Simulation summary

monoclinic NbPtSe8Sn2 in P2/m, keeping the NbSn2PtS8 lattice / rVV10 / min. optical phonon freq. at Γ (imag. as negative): -107.8 cm-1
tetragonal AlAs4NSb4 in I-4, +1% uniaxial deformation along [110] / LDA / min. optical phonon freq. at Γ (imag. as negative): 52.28 cm-1
tetragonal F2O3Sr2Zr in P4/nmm / PBEsol / min. optical phonon freq. at Γ (imag. as negative): -32.11 cm-1 / mean electronic dielectric constant ε_∞: 3.334 / long-wavelength refractive index n_∞ averaged over polarisation directions: 1.826 / refractive index difference n_e − n_o: -0.080
Rh2ZnAl in Fm-3m / HSE06 / min. optical phonon freq. at Γ (imag. as negative): 209.5 cm-1
ZnS in P3m1, -1% biaxial strain in the (10-10) plane / HSE06 / min. optical phonon freq. at Γ (imag. as negative): 33.15 cm-1
orthorhombic Cd3Se2Te2Zn in Amm2 / PET-MAD-S 1.6 (machine-learned potential) / min. optical phonon freq. at Γ (imag. as negative): 31.11 cm-1 / mean κ_lat (T = 300 K): 3.789 W/m·K / κ_l,avg (300 K, no isotope scattering): 3.848 W/m·K
TiAl3-type InPd3 / PBEsol / min. optical phonon freq. at Γ (imag. as negative): 138.2 cm-1
AlB5P5As in Pm / r2SCAN / min. optical phonon freq. at Γ (imag. as negative): 68.95 cm-1
orthorhombic Ba2NaO5Ta in Immm / MACE-MPA-0 (machine-learned potential) / min. optical phonon freq. at Γ (imag. as negative): -120.3 cm-1
tetragonal In2SnTe in I-42d / SevenNet-0 (machine-learned potential) / min. optical phonon freq. at Γ (imag. as negative): 40.62 cm-1
monoclinic Ag2HgSSe3Si in Cm / BEEF-vdW / min. optical phonon freq. at Γ (imag. as negative): 19.27 cm-1
monoclinic Ag3CuNi in Cm / EAM (force field) / min. optical phonon freq. at Γ (imag. as negative): 101.4 cm-1